Computed values

formula	case	method	remark	result
Cl-doped SnO2 (P42/mnm, 1.56% of O sites substituted, 8.6×10²⁰ cm⁻³)	periodic array of neutral dopants, at the undoped r2SCAN lattice, site symmetry mm2, no spin-orbit coupling	r²SCAN	not checked against measurements; another form is close in energy, and other methods may prefer it	Fermi level above the conduction band edge (undoped host with as many electrons in jellium) 1.117 eV
InGaZnO4 (R3m) with Ge on 11.1% of the In sites (1.4×10²¹ cm⁻³)	crystal with Ga and Zn in separate layers, periodic array of neutral dopants, at the undoped r2SCAN lattice, no spin-orbit coupling	r²SCAN	not checked against measurements	Fermi level above the conduction band edge (undoped host with as many electrons in jellium) 1.344 eV
hexagonal ZnO (P63mc) in which Sb substitutes for 2.08% of the Zn (dopant concentration 8.8×10²⁰ cm⁻³)	periodic array of neutral dopants, at the undoped r2SCAN lattice, site symmetry 3m, no spin-orbit coupling	HSE06 on r2SCAN geometries	not checked against measurements; another form is close in energy, and other methods may prefer it	Fermi level above the conduction band edge (undoped host with as many electrons in jellium) 1.038 eV
InGaZnO4 (R3m) containing 3.1×10²¹ cm⁻³ of Ta_In defects (25% of In sites)	crystal with Ga and Zn in separate layers, periodic array of neutral dopants, at the undoped r2SCAN lattice, no spin-orbit coupling	TASK on r2SCAN geometries	not checked against measurements; the band is ill-defined, so it's taken as rigid; the Fermi level is uncertain; dopant states pin the Fermi level, so the carrier count is an estimate	Fermi level above the conduction band edge 1.683 eV